Computed values

1. (0001) NiCoCrNbO6 surface (space group R-3), sites: 1: the study of adsorption in the RPA (on RPBE's orbitals and r2SCAN+rVV10's structures) CO adsorption energy (RPA) -0.99 eV
2. Ni-Pt compound Ni2Pt3 (space group R-3m), (0001) face: r²SCAN work function φ 5.1 eV
3. TiNiCu2 (space group I4/mmm): r2SCAN with the RPA's correction average vacancy-set energy with RPA correction 1.34 eV
4. Ag2Hg2SiSeS4 (space group C2): r²SCAN computed energy gap 0.8 eV
5. TlBi11O6F24 (space group P1): r2SCAN+rVV10 magnetic moment per atom 0.0 μ_B/atom
6. KNaTa2O6 (space group Fm-3m): r²SCAN formation enthalpy -2.9 eV/atom
7. CsGd2Ru6Si4As2 (space group I4/mmm): r²SCAN (remark: the magnetic order is undecided) largest atomic magnetic moment 7.07 Bohr magnetons, μ_0M_s 0.57 T, abs(P(E_F)) 7 %, energetic preference for ferromagnetism over the lowest-lying alternative ordering 2 meV per magnetic atom
8. ordered Hf0.5Ti0.5NbC2 (space group I-4m2): r²SCAN bulk modulus B_0 283 GPa